First-principles data

r²SCAN predicts that orthorhombic SmCo2RuB2 (Cmmm, orthorhombic) has an energy relative to competing phases of 54 meV/atom.